{"compound": "cubic cobalt aluminide (CoAl)", "space_group": "Pm-3m", "system": "O bound to the Co vacancy, O adjacent to 1 Co and 4 Al, including the cost of creating the Co vacancy, relative to gas-phase O₂ and pure cobalt", "method": "r2SCAN+rVV10 on rescaled r2SCAN geometries", "remark": "not checked against measurements; run without spin, though r2SCAN would give the crystal moments", "solution energy E_sol excluding zero-point energy [eV]": -1.05, "E_sol incl. r2SCAN ZPE [eV]": -1.02}
{"compound": "amorphous In-Ga-Zn-O (In:Ga:Zn = 3:2:1)", "system": "In atom (with a share of the trapped electrons; neighbours O at 2.16, 2.18, 2.21 and 2.37 Å; nearest metal In at 2.92 Å; 2.87 Å from the defect) at interstitial H (charge -1; as a hydroxyl; nearest metals Ga at 2.4 Å, In at 2.8 Å, In at 2.9 Å, In at 3.1 Å and Ga at 3.1 Å)", "method": "LAK ΔSCF on r2SCAN geometries", "remark": "not checked against measurements; a learned potential made the glass; metals trap two of the electrons, and in HSE06 such forms are almost never as stable as charge +1; includes a lasting rearrangement of the glass; without the cell's charged background, about 0.2 eV higher per unit of positive charge", "ΔEB(In 3d) with respect to the pristine-film In average [eV]": -0.20}
{"compound": "I atom transfer from adsorbed TaI₅ to the Al-terminated Al₃Ta(110) surface, leaving TaI₄*", "method": "rev-vdW-DF2", "remark": "this method missed its lab check", "activation energy from the adsorbed reactant [eV]": 0.12, "saddle-point energy with respect to the gaseous reactant [eV]": -2.57}
{"compound": "InGaZnO₄ in the amorphous phase", "system": "O atom (bonded to 1 Ga and 2 Zn; 3.96 Å from the defect) at an O vacancy holding one H (charge -1; as H on metal; the missing O was bonded to 1 In, 1 Ga and 2 Zn; nearest metals Ga at 2.0 Å, In at 2.1 Å, Zn at 2.3 Å, Zn at 2.4 Å and In at 3.6 Å)", "method": "HSE06 on r2SCAN geometries", "remark": "such values missed their lab check; a learned potential made the glass; it may ionize in a larger cell; metals trap two of the electrons, and in HSE06 such forms are almost never as stable as charge +1", "¹⁷O NMR quadrupolar coupling parameter C_Q [MHz]": 5.63}